First-principles data

homogeneous gas-phase protolytic reaction between ZrCl2F2 and HF producing ZrClF3 and HCl; ωB97X-D3(BJ); Zr–Cl bond distance (reacting bond, first reactant): 2.33 angstrom; Zr-Cl Mayer BO (reacting bond, reactant 1): 1.06; Zr partial charge in the first reactant (Hirshfeld scheme): 0.85 e; H–F interatomic distance for the bond undergoing reaction in the second reactant: 0.93 angstrom; BO_Mayer(H–F) of the reacting bond in reactant 2: 0.97